Calculations on HfTaFe2 in P4/mmm, tetragonal with r2SCAN yield an atomic volume of 14.8 A^3/atom. Calculations on Ag3Mn(IO3)6 in P-1, triclinic with r2SCAN yield a net magnetic moment μ of 0.14 Bohr magnetons per atom. With r2SCAN, we obtain for RaY2F8 in C2/m, monoclinic a b-axis hole mass m_h,b of 13 m₀, a hole effective mass at 14° from the a* axis of 18 m₀ and a hole eff. mass (14° from c) of 29 m₀. With r2SCAN+U, we obtain for La2CoPtO6 in R-3, rhombohedral a bulk modulus B of 171 GPa.